Simulation summary

[Bi(NH3)2(H2O)6]³⁺(aq), dodecahedral, singlet / ωB97M-V/SMD//B3LYP-D4 with no outer waters / Wiberg bond index (WBI) for Bi–N(ammonia) 0.43 / lowest Bi–O(H2O) WBI 0.16 / max Wiberg BO for Bi–aqua bonds 0.23
α-quartz silicon(IV) oxide, iridium on the silicon site (Ir_{Si}), in its lowest form at each charge / DD-r²SCAN (remark: not checked against measurements) / lowest diagonal component of the elastic dipole tensor in its principal axes, for charge state +1 and a Fermi level at the valence band edge (positive if it swells the crystal) -5.8 eV / intermediate principal component of the defect elastic dipole in charge state +1, Fermi energy at the valence-band maximum, positive for a defect that expands the host 1.9 eV / elastic dipole tensor, max. principal value (q = +1, EF at VBM, > 0 for expansion) 3.2 eV
amorphous InGaZnO4 with 6.9 OH per nm², reaction [C6H6N]* + MoO2Cl2 → Cl* + [C6H6N]MoO2Cl at a full inhibitor layer of aniline (bound by aniline + OH* → C6H6N* + H2O; 4.3 per nm²), less one molecule per cell,, 1.16 nm² cell, gas at 10 Pa / transition-state theory on optB88-vdW//r²SCAN+rVV10 (remark: not checked against measurements; an unconfirmed saddle; in the adsorbed product the ligand only bridges to the surface; one patch of a glass that a learned potential made; the slab has a lower form; with estimated vibrations) / log10 kr (reverse reaction, kr in s⁻¹) at 400 °C 10.8
a-Y2O3, reaction Y-O + HF → Y-F + H-O of one molecule with one Y-O bond, at one 2.32 Å bond picked for a low transition state, with the attacked Y bonded to 6 O, and the leaving O to 3 Y at angles of 96° and 131° to the bond / rev-vdW-DF2 on r²SCAN+rVV10 geometries (remark: the same calculation in r2SCAN+rVV10 missed its lab check on reaction energies; a learned potential made the glass; other bonds change too; the search is unsure in glasses with a metal; the molecule falls apart with no barrier) / overall reaction energy from the free gas molecule and guest-free glass to the product (negative if downhill) -1.87 eV
gas-phase oxidative addition MoCp(CO)(NO) + NH3 → MoH(NH2)Cp(CO)(NO) / r²SCAN-D4//ωB97X-D3(BJ) (ωB97X-V for some structures) (remark: the same calculation in ωB97M-V missed its lab check on transition metals' reaction enthalpies) / reaction enthalpy ΔHr (298 K) -62.2 kJ/mol
gaseous AsFBr2, name: dibromofluoroarsine / PBE0-D3(BJ)//ωB97X-D3(BJ) / vertical ionization energy 10.37 eV
cyclopentadiene dehydrogenation (CpH* → (Cp)* + H*) on Ru(10-11) / harmonic transition-state theory on RPBE//rev-vdW-DF2 / log10(kf/s⁻¹) at 200 °C 10.9 / log10(kf/s⁻¹) at 300 °C 11.4 / log10(kf/s⁻¹) at 400 °C 11.7 / log10(k_rev/s⁻¹) at 300 °C, per site at unit coverages 4.9 / log10 of the reactive sticking coefficient at 300 °C 0.0
unsupported 6-cation-layer ZrO2 (110) slab cleaved from the tetragonal P42/nmc phase, indexed on a 3.6 × 3.6 × 5.2 Å cell, with 1 HF taken up on each face per 26 Å² cell / r²SCAN on r²SCAN+rVV10 geometries (remark: not checked against measurements) / parent-crystal ΔE vs. bulk monoclinic (P21/c) 79.8 meV per cation
polar orthorhombic (Pca21) ZrO2 with Y on 6.25% of the cation sites and compensating vacancies on 1.56% of the O sites, clamped to the polar phase's (111) plane at -2% biaxial strain, in its own lowest orientation, one quasi-random Zr30Y2O63 cell / r²SCAN+rVV10 (remark: not checked against measurements) / shortest lattice parameter of the pseudocubic cell 5.053 angstrom / pseudocubic lattice parameter bpc, with apc ≤ bpc ≤ cpc 5.082 angstrom / maximum pseudocubic lattice parameter 5.231 angstrom
the aqueous cleavage of the Si-O bond of Si(OSiH3)(OH)2-OSiH3 (a cluster model of SiO2) by H3PO4, 3 further explicit waters, etchant at 1 mol/L, associative path / B3LYP-D4/C-PCM (remark: this method missed its lab check) / Gibbs free energy increase at 25 °C between the two points that define the ωB97M-V barrier 69.2 kJ/mol
surface reaction CH3CHCH2N(CH3)CH3_ads → CH3CHCH2_ads + N(CH3)2_ads at the Al-terminated (001) surface of θ-CuAl2 / harmonic transition-state theory on RPBE//rev-vdW-DF2 / log10(kf/s⁻¹) at 200 °C 4.7 / log10(kf/s⁻¹) at 300 °C 6.4 / log10(kf/s⁻¹) at 400 °C 7.7 / log10(k_rev/s⁻¹) at 300 °C, per site at unit coverages 0.6
ruthenium monoaluminide (RuAl) in Pm-3m, freestanding 0.63 nm (110) film, 3 atomic layers, with 7.9 O atoms/nm² adsorbed in an ordered layer on the top face / DFT-r2SCAN (remark: this method missed its lab check on elements' work functions; magnetic here, unlike the bulk, perhaps spuriously) / electron work function W, mean of the top and bottom sides 5.35 eV